First-principles data

compound  case  functional  remark  segregation energy from a substitutional site in bulk CoSi2 (negative if bound) [eV]
substitutional S on Si sites at the Σ11 (113)[1-10] symmetric tilt grain boundary of fluorite-type CoSi2  Si-site substitution at the site of greatest compression, GB area per solute 0.94 nm²  r²SCAN  not checked against measurements  0.05